First-principles data

a-InGaZnO$_4$ obtained at a quenching rate of 270 K ps⁻¹, O atom (bonded to 1 In, 1 Ga and 2 Zn; 2.48 Å from the defect) at interstitial H (charge -1; as a hydroxyl; nearest metals Zn at 2.4 Å, Zn at 2.5 Å, Ga at 2.5 Å, Zn at 2.9 Å and Zn at 3.1 Å) | LAK on r2SCAN geometries (remark: such values missed their lab check; a learned potential made the glass; metals trap two of the electrons, and in HSE06 such forms are almost never as stable as charge +1) | NQCC C_Q for ¹⁷O: 2.33 MHz
amorphous 2:1:1 indium-gallium-zinc oxide, O atom (bonded to 3 In and 1 Ga; 3.65 Å from the defect) at interstitial H (charge +1; as a hydroxyl; nearest metals In at 2.7 Å, In at 2.7 Å, In at 2.8 Å, In at 3.2 Å and Ga at 3.4 Å) | r²SCAN (remark: such values missed their lab check; a learned potential made the glass) | NQCC C_Q for ¹⁷O: 1.98 MHz | quadrupolar asymmetry: 0.78
a-InGaO (In:Ga = 1:5), O atom (bonded to 2 In and 2 Ga; 3.06 Å from the defect) at an O vacancy (charge +2; the missing O was bonded to 2 In and 2 Ga; nearest metals Ga at 2.0 Å, In at 2.4 Å, In at 3.0 Å, Ga at 3.1 Å and In at 3.3 Å) | r²SCAN (remark: such values missed their lab check; a learned potential made the glass; includes a lasting rearrangement of the glass) | NQCC C_Q for ¹⁷O: 2.23 MHz | quadrupolar asymmetry: 0.80
amorphous 4:2:3 indium-gallium-zinc oxide, O atom (bonded to 2 Ga and 1 Zn; 2.92 Å from the defect) at an O vacancy (charge 0; the missing O was bonded to 2 In and 1 Ga; nearest metals Ga at 1.6 Å, In at 1.8 Å, In at 1.9 Å, In at 3.1 Å and Ga at 3.3 Å) | HSE06 on r2SCAN geometries (remark: such values missed their lab check; a learned potential made the glass) | NQCC C_Q for ¹⁷O: 4.80 MHz